Calculated properties

| compound | space group | functional | result |
|---|---|---|---|
| C2Fe14Ga3Ho2 | C2/m | DFT (PBE) | E_f -0.15 eV atom⁻¹ |
| ZrTiO4 | Pc | PET-OMAD-S (machine-learned potential) | volume 10.8 A^3/atom |
| AsBrCu2 | R3m | DFT-LDA | volume 19.1 A^3/atom |
| CdCsGdTe3 | Cmcm | PBE+U | maximum local spin moment 6.880 Bohr magnetons |